compound	space group	case	functional	remark	result
(2,4-dimethylpentadienyl)(ethylcyclopentadienyl)ruthenium adsorbed on amorphous SiO2 with 4.1 F per nm²	-	undissociated, 0.69 molecules/nm²	r2SCAN+rVV10	not checked against measurements; one small patch, and a learned potential made the glass; the surface is metastable, as it has a lower form	adsorption energy, defined as E(adsorbate/surface) − E(surface) − E(free adsorbate) -0.74 eV
amorphous Al2O3 with 7.2 OH per nm²	-	reaction O-H* + AlMe3 → O-AlMe2* + CH4 (AlMe3 = trimethylaluminium) at a full inhibitor layer of acetic acid (bound by AcOH + OH* → C2H3O2* + H2O; 5.4 per nm²), 1.11 nm² cell	HSE06-D3(BJ)//r2SCAN+rVV10	not checked against measurements; one patch of a glass that a learned potential made; the reference layer relaxed to a lower form; the slab has a lower form	energy of the adsorbed products relative to the separated reactants -0.26 eV; E(separated products) − E(separated reactants) -1.86 eV
gaseous GaMe2(hfac)	-	name: (hexafluoroacetylacetonato)dimethylgallium	binary-encounter-Bethe (BEB) theory on Hartree-Fock orbitals with an ωB97M-V threshold	not checked against measurements	kiz (Maxwellian, Te = 2 eV) 2.3e-16 m³/s; kiz (Maxwellian, Te = 3 eV) 2.1e-15 m³/s; kiz (Maxwellian, Te = 5 eV) 1.7e-14 m³/s; kiz (Maxwellian, Te = 10 eV) 1.1e-13 m³/s
cubic gold	No. 225	freestanding [111]-oriented nanowire, 1.47 nm in diameter,, longitudinal transport at 300 K, 69 atoms per period	DFT-r2SCAN	not checked against measurements; the k-mesh may miscount a channel	Sharvin conductance 12.1 G₀; ballistic conductance per unit cross-sectional area 0.554 ×10¹⁵ S/m²; bulk-normalized ballistic conductance per area 0.656; σ/σ_bulk (same constant τ) 0.391
gaseous ClF2⁻	-	singlet, anion of: chlorine difluoride	ωB97X-D3(BJ)	-	distance between the central Cl atom and a coordinating F atom 1.853 Å; angle subtended at Cl by two F atoms 180 deg
an isolated pair of neutral Ti and As atoms	-	lowest electronic state found, relative to the separate atoms	scalar-relativistic Hartree-Fock	not checked against measurements	pair potential V(r) at r = 0.6 Å 691.6 eV; pair potential V(r) at r = 0.7 Å 420.3 eV; pair potential V(r) at r = 0.8 Å 270.2 eV; pair potential V(r) at r = 0.9 Å 176.7 eV; pair potential V(r) at r = 1 Å 114.5 eV; pair potential V(r) at r = 1.1 Å 74.61 eV
the reaction Rh(cod)(Cp)* → Rh(cyclo[CH2CH2CHCHCH2CHCHCH])(Cp)* + H* on Rh(111) precovered with 7.6 O per nm²	-	1.57 nm² cell, cod: 1,5-cyclooctadiene	harmonic transition-state theory on r2SCAN+rVV10//rev-vdW-DF2	the same calculation in rev-vdW-DF2 missed its lab check on clean surfaces' barriers; the layer rearranges into a higher form than its reference, and a lower one may exist; the search may have missed a lower arrangement of the layer; any barrier to entering the layer is left out; the slab's lower magnetic state isn't used; may be too fast, as any rise to the separated fragments isn't counted	common logarithm of the reaction probability per surface collision from the gas phase at 300 °C, layer blocking not included 0.0
gas-phase ion-pair formation e⁻ + Cu(NH2)(acac) → Cu(NH2)⁺ + acac⁻ + e⁻	-	acac: acetylacetonato	PBE0-D3(BJ)//ωB97X-D3(BJ)	not checked against measurements	Eth (thermochemical, 0 K) 8.48 eV
the gas-phase dissociative ionization e⁻ + RhO(OH) → Rh(OH)⁺ + O + 2 e⁻	-	-	B2GP-PLYP-D3(BJ)//ωB97X-D3(BJ)	not checked against measurements; a ground state's spin is unsure	Eth (thermochemical, 0 K) 12.75 eV
Pt(CH3)2(cod) adsorbed on Si-terminated PtSi(011) (axes b < a < c)	-	cod: 1,5-cyclooctadiene	optB88-vdW//rev-vdW-DF2	the same calculation in rev-vdW-DF2 missed its lab check	energy of adsorption (negative = exothermic) -2.13 eV; formation energy (reference species: Pt(s), CH4(g), H2(g)) 7.74 eV
Lu/Ta co-substituted Hf0.5Zr0.5O2 (monoclinic, P21/c) with cation fractions of 12.5% and 12.5%, respectively	-	fully relaxed Hf12Zr12Lu4Ta4O64 supercell, one special quasi-random structure	r2SCAN+rVV10	not checked against measurements	smallest pseudocubic lattice constant 5.106 Å; length of the middle pseudocubic axis 5.214 Å; longest pseudocubic axis 5.265 Å
reaction Al(N(CH3)2)(Cp)* → Al(N(CH3)2)* + (Cp)* on Al-terminated Al3Ti(110)	-	-	rev-vdW-DF2	this method missed its lab check; the saddle has no imaginary mode on a rigid slab	energy barrier for the surface reaction from the adsorbed initial state 0.94 eV
4H-SiC	P63mc	Cl on C's site next to a vacancy of C, 4H polytype, charge +2, spin 1/2, on the quasi-cubic site of C and the quasi-cubic site of C, about C1 symmetry, nucleus: Si with 2 C at 2.01 to 2.04 Å and 3 Si at 2.30 to 2.65 Å, 2.65 Å from the atom with the most spin	PBEsol on HSE06 geometries	the isotropic part lacks core polarization	isotropic hyperfine interaction with the ²⁹Si nucleus 31.9 MHz; anisotropic ²⁹Si hyperfine constant b (A∥ = a + 2b) -7.55 MHz
cubic indium(III) phosphide	No. 216	(100) equi-biaxial tensile straining with free Poisson relaxation perpendicular to the plane	DFT-PBEsol	-	true stress averaged over the two in-plane directions at ε_biax = 12% 7.37 GPa; true stress averaged over the two in-plane directions at ε_biax = 14% 8.11 GPa; true stress averaged over the two in-plane directions at ε_biax = 16% 8.59 GPa; true stress averaged over the two in-plane directions at ε_biax = 18% 8.72 GPa; true stress averaged over the two in-plane directions at ε_biax = 19% 8.52 GPa; true stress averaged over the two in-plane directions at ε_biax = 20% 7.53 GPa
coherent epitaxial Nb layer on clean MgO(100)	-	-	DFT-PBEsol	the same calculation in r2SCAN+rVV10 missed its lab check on wetting	per-atom energy of deposited monolayer 1 relative to the unstrained bulk metal (negative if the film wets the substrate) 2.14 eV; energy cost per atom of growing monolayer 2 from strain-free bulk metal -0.06 eV; energy cost per atom of growing monolayer 3 from strain-free bulk metal 0.29 eV; γ(1 ML/substrate) − γ(bare substrate), with μ_metal = E_bulk 3.90 J/m^2
initially clean NiAl(110) after adsorption of 4.3 I atoms per nm²	-	removal of one surface atom as Ni(g), in-plane supercell area: 0.92 nm2	RPBE//r2SCAN+rVV10	not checked against measurements; an upper bound	energy required for removal at the least strongly held site found, any ligands being taken from the surface 4.93 eV
adlayer of atomic H on Al/Cu-terminated θ-CuAl2(101)	-	periodic surface cell of 1.41 square nanometres	r2SCAN+rVV10//rev-vdW-DF2	not checked against measurements; lies above a mixture of thinner and denser layers in rev-vdW-DF2	adlayer formation energy per adsorbate at 8.5/nm², with gas-phase H2 as the reference state -0.26 eV
non-crystalline TiO2 with 4.1 surface OH groups per square nanometer	-	reaction O-H* + Ru(EtCp)2 → O-Ru(EtCp)* + EtCpH (Ru(EtCp)2 = bis(ethylcyclopentadienyl)ruthenium) at a full inhibitor layer of ethanol (bound by EtOH + OH* → C2H5O* + H2O; 4.1 per nm²), less one molecule per cell,, cell footprint 1.46 nm², gas pressure set to 10 Pa	transition-state theory on HSE06-D3(BJ)//r2SCAN+rVV10	not checked against measurements; an unconfirmed saddle; one patch of a glass that a learned potential made; with estimated vibrations	activation energy for reaction out of the adsorbed state from the Arrhenius equation at 250 °C 2.57 eV; common logarithm of the forward reaction rate coefficient (per second, from the adsorbed state) at 250 °C -12.1; log10(k_rev/s⁻¹) at 250 °C 4.4; log10 of the reactive sticking probability at 250 °C -22.4
bare tungsten(110) versus amorphous SiO2, OH coverage 4.1 nm⁻²	-	initial uptake of tetrakis(ethylmethylamido)hafnium after the inhibitor aniline (100 Pa; a layer with a one-molecule gap in each cell wherever it stays), precursor pressure at the surface 10 Pa	transition-state theory on rev-vdW-DF2//r2SCAN+rVV10 (no better than guessing on published processes)	this method missed its lab check on sticking probabilities; first steps on ideal surfaces, not a film's selectivity; one patch of a glass that a learned potential made; the slab has a lower form; this approach missed its lab check on selectivity; uptake on SiO2 may be too high; uptake on W(110) may be too high	base-10 logarithm of the uptake rate on W(110) relative to SiO2 at 150 °C 0.0; base-10 logarithm of the uptake rate on W(110) relative to SiO2 at 250 °C 0.0; base-10 logarithm of the uptake rate on W(110) relative to SiO2 at 350 °C -0.3
non-crystalline Ta2O5 with 4.7 surface OH groups per square nanometer	-	reaction O-H* + Ru(dmbd)(CO)3 → O-Ru(CO)3(dmbd·H)* (Ru(dmbd)(CO)3 = tricarbonyl(2,3-dimethylbutadiene)ruthenium), 1.27 nm² periodic slab model	r2SCAN+rVV10	this method missed its lab check on barriers; a lower path may exist; one patch of a glass that a learned potential made; the slab has a lower form	reaction barrier from the adsorbed state 0.92 eV; transition-state energy relative to the separated reactants -0.25 eV
amorphous InGaZnO4 (cooled at 3 K/ps)	-	Ga atom (bonded to 4 O; 3.93 Å from the defect) at interstitial H (charge -1; as a hydroxyl; nearest metals Zn at 2.3 Å, Ga at 2.3 Å, In at 2.5 Å, Ga at 2.8 Å and In at 2.8 Å)	DFT-r2SCAN	not checked against measurements; a learned potential made the glass; it may ionize in a larger cell; metals trap two of the electrons, and in HSE06 such forms are almost never as stable as charge +1; without the cell's charged background, about 0.2 eV higher per unit of positive charge; with the core hole its sign may differ	initial-state contribution to the Ga 1s binding energy shift from the average over Ga atoms in the defect-free film -0.46 eV; initial-state chemical shift of the Ga 1s XPS binding energy from the same atom's defect-free value -0.23 eV
Cu2Cd Laves phase	P63/mmc	(0001) top surface, current in that plane and perpendicular to [11-20], single crystal with fully diffuse surfaces	r2SCAN + a Boltzmann size-effect model	not checked against measurements; its bulk resistivity comes from a calculation that missed its lab check	electrical resistivity at T = 295 K for a square cross-section interconnect line with 5 nm width 24.9 μΩ·cm; electrical resistivity at T = 295 K for a square cross-section interconnect line with 10 nm width 15.5 μΩ·cm; electrical resistivity at T = 295 K for a square cross-section interconnect line with 20 nm width 10.7 μΩ·cm
gaseous Rh(SiH3)(CO)⁻	-	doublet, anion of: carbonyl(silyl)rhodium	ωB97X-D3(BJ)	-	d(Rh–Si) 2.485 Å; d(Rh–C) 1.851 Å; θ(C–Rh–Si) 179 deg
the gas-phase ion-pair formation e⁻ + Ir(iPr-amd)(CO) → Ir(iPr-amd)⁻ (rearranged) + CO⁺ + e⁻	-	iPr-amd: N,N'-diisopropylacetamidinato	B2GP-PLYP-D3(BJ)//ωB97X-D3(BJ)	not checked against measurements; includes a large, rough spin-orbit shift; a ground state's spin is unsure; spin-contaminated	Eth (thermochemical, 0 K) 16.87 eV
clean (110) facet of W	-	reaction MoCl5 → MoCl4* + Cl* at a full inhibitor layer of benzotriazole (bound by benzotriazole → C6H5N3*; 2.0 per nm²), less one molecule per cell,, cell footprint 1.48 nm², gas pressure set to 10 Pa	transition-state theory on r2SCAN+rVV10	not checked against measurements; with estimated vibrations	activation energy for reaction out of the adsorbed state from the Arrhenius equation at 400 °C 0.36 eV; log10 of the pre-exponential factor for the reaction from the adsorbed state in s⁻¹ at 400 °C 13.2; common logarithm of the forward reaction rate coefficient (per second, from the adsorbed state) at 400 °C 10.5; log10(k_rev/s⁻¹) at 400 °C 11.1; lg(rf / s⁻¹) per site, reverse reaction excluded, T = 400 °C 4.1
gas-phase reaction AsH2(OEt) → AsH2 + OEt	-	-	a collision-limit estimate on ωB97M-V//PBE0-D3(BJ)	not checked against measurements	log10 of the upper-bound first-order rate constant (s⁻¹) in the high-pressure limit at 200 °C -10.8; log10 of the upper-bound first-order rate constant (s⁻¹) in the high-pressure limit at 300 °C -5.6; log10 of the upper-bound first-order rate constant (s⁻¹) in the high-pressure limit at 400 °C -1.9
SiFN(CH3)2(a) → N(CH3)2(a) + SiF(a), NiSi(111), Ni/Si termination	-	-	harmonic transition-state theory on rev-vdW-DF2	this method missed its lab check on barriers	log10 kb (s⁻¹ per site, unit coverages) at 300 °C 4.8
near-interface Si dangling bond (back bonds: 2 Si, 1 O) in HfO2 on Si(001)	-	0.4 Å into the Si from interface 1, the upper (001) face of Si against HfO2, total charge +1, reaction: among the atoms of Si-H + H in a bond of the channel, a step that breaks Si-H, Si-O and Si-H and forms Si-Si, Si-H, O-H and Hf-O	HISS	one path at one site in one model; a more direct path may be much lower; not checked against measurements	transition state (TS) energy with the noninteracting neutral dangling bond, H2 gas molecule and Si valence-band-edge hole as the reference 0.30 eV
4H-SiC (P63mc) doped with 7.6×10²⁰ cm⁻³ N (1.56% of the Si sublattice)	-	periodic supercell, dopant charge state q = 0, k site next to 4 C, undoped r2SCAN cell parameters, site point group Cs, SOC not included	DFT-r2SCAN	not checked against measurements; another form is close in energy, and other methods may prefer it	computed mean energy of the second-lowest minority-spin impurity band in the gap (above the valence band edge) 1.99 eV; computed bottom of the second-lowest minority-spin impurity band in the gap (above the valence band edge) 1.74 eV; computed top of the second-lowest minority-spin impurity band in the gap (above the valence band edge) 2.11 eV; filling of the second-lowest minority-spin impurity band in the gap 0.0 %; share on N of the second-lowest minority-spin impurity band in the gap 26 %; projected weight on the nitrogen dopant's neighbours of the second-lowest minority-spin impurity band in the band gap 31 %
clean (0001) facet of Ru	-	tricarbonyl(trimethylenemethane)ruthenium adsorbed on a full inhibitor layer of benzaldehyde (bound by benzaldehyde → C7H5O* + ½ H2; 2.5 per nm²), 1.57 nm² periodic slab model	optB88-vdW//r2SCAN+rVV10	not checked against measurements	molecular E_ads, negative for exothermic adsorption -0.86 eV
β-gallium(III) oxide	-	C_i defect, spin state with total moment 1 μB for defect charge +3 and 0 μB for defect charge +2, metastable form of the defect at charge +3	DFT-HSE06	one charge is never the lowest (negative U); the host also self-traps holes; such energies were too low in their lab check	vertical photoionization energy for hole emission from charge state +3 3.25 eV
56-degree asymmetric boundary where the (-1 1 -10) face of one C11b MoSi2 grain meets the (1 0 1) face of another	-	-	DFT-PBEsol	not checked against measurements	specific grain boundary energy 2.46 J/m^2